Q: What does HSE give for a carbon-for-silicon substitution in β-silicon nitride (charge -1, spin 1/2, about C1 symmetry, nucleus: N with 2 Si at 1.62 to 1.63 Å, 2.43 Å from the atom with the most spin) (remark: this charge is never the stable one)?
A: The isotropic ¹⁴N hyperfine coupling a is 21.1 MHz, the axial ¹⁴N hyperfine coupling b (A∥ = a + 2b) is 1.80 MHz, the quadrupole coupling eQVzz/h of ¹⁴N is 0.88 MHz, the field-gradient asymmetry η is 0.66, the net spin on the atom (in its Voronoi cell) is 0.042 electrons and the net s spin on the atom (in its PAW sphere) is 0.007 electrons.